Simulation summary

formula, space group, system, theory, remark, result
HfPt₂Se₆, P3̄m1, -, r²SCAN+rVV10, -, density of states within about 0.2 eV of the Fermi energy 0.104 states/eV per atom
CoNiSi₄, R3̄m, +3% [0001] uniaxial strain, DFT (PBEsol), -, density of states within about 0.2 eV of the Fermi energy 0.186 states/eV per atom; strain energy 8.460 meV/atom
HfZrNbN3, P3m1, +4.5% uniaxial strain along [0001], r2SCAN meta-GGA, -, density of states within about 0.2 eV of the Fermi energy 0.334 states/eV per atom
ZrNiAl, P-62m, -1% biaxial strain in the (11-20) plane, DFT (PBEsol), -, density of states within about 0.2 eV of the Fermi energy 0.518 states/eV per atom
CoPtFe, P3m1, -, PW91, -, density of states within about 0.2 eV of the Fermi energy 1.133 states/eV per atom; mean magnitude of the group velocity on the Fermi surface 2.811 10⁵ m/s; degree of spin polarisation around E_F -68.88 %; largest local magnetic moment (spin contribution) 2.812 μ_B
diamond-cubic germanium, Fd3̄m, -, DFT (PBE), -, density of states within about 0.2 eV of the Fermi energy 0.011 states/eV per atom
GeBiInS₄, I4̄m2, -, DFT (PBEsol), -, density of states within about 0.2 eV of the Fermi energy 0.140 states/eV per atom
cubic double perovskite Ba₂CaOsO₆, -, +2.25% equibiaxial strain in (111), revPBE, -, density of states within about 0.2 eV of the Fermi energy 0.464 states/eV per atom; degree of spin polarisation around E_F 90.06 %; largest local magnetic moment (spin contribution) 0.845 μ_B; strain energy 8.113 meV/atom; mean in-plane normal stress in the tension-positive convention 3.631 GPa
ordered GaP₀.₅Sb₀.₅, P3m1, lattice parameters set to Al₂PSb values, r2SCAN meta-GGA, -, density of states within about 0.2 eV of the Fermi energy 0.023 states/eV per atom
Sr2PbSnO6, P4/mmm, on the lattice of Ba2PbSnO6, DFT (PBE), doubtful, density of states within about 0.2 eV of the Fermi energy 0.052 states/eV per atom
SnTiC₂, R3̄m, -2.4% equibiaxial strain in (0001), PW91, -, density of states within about 0.2 eV of the Fermi energy 0.223 states/eV per atom; mean magnitude of the group velocity on the Fermi surface 5.228 10⁵ m/s
beryllium, P6₃/mmc, +1.6% equibiaxial strain in (0001), AM05, -, density of states within about 0.2 eV of the Fermi energy 0.068 states/eV per atom; mean in-plane normal stress in the tension-positive convention 5.719 GPa